At the HLE16 level, Al₄Si₂SeS (#39) shows a hole effective mass m_h* harmonically averaged over directions of 0.487 mₑ.
According to r²SCAN, Lu₂O₃ (#63) has a hole effective mass m_h* harmonically averaged over directions of 1.135 mₑ.
At the HSE06+D3 level, C₄Br₄S₃ (#2) (+1.5% (010) biaxial strain, out-of-plane dimension fixed) (remark: doubtful) shows a hole effective mass m_h* harmonically averaged over directions of 3.722 mₑ.
At the GGA-PBEsol level, Cs2SI2Br4 (I4/mmm) (remark: doubtful) shows a hole effective mass m_h* harmonically averaged over directions of 0.792 mₑ.
At the r2SCAN+rVV10 level, PbHg₂S₂Se (#5) shows a hole effective mass m_h* harmonically averaged over directions of 0.674 mₑ.
At the r²SCAN level, α-Si₃N₄ (shear strain of +1.8% between the [0001] and [112̄0] directions) (remark: doubtful) shows a hole effective mass m_h* harmonically averaged over directions of 1.365 mₑ.
At the MS0 level, Cs2ScBr5 (P4/mmm) (remark: doubtful) shows a hole effective mass m_h* harmonically averaged over directions of 1.445 mₑ.
According to GGA-PBEsol, Li₂ZnGeTe₄ (#121) (remark: doubtful) has a hole effective mass m_h* harmonically averaged over directions of 0.269 mₑ.